GGA-PBEsol predicts that Al2Fe3Mo3 [R-3m, #166] (on the lattice of Mo3Fe3Ga2) has a magnetic moment of 0.22 μB per atom.

AM05 predicts that Sn2Fe3Mn3 [P-6m2, #187] has a magnetic moment of 1.54 μB per atom.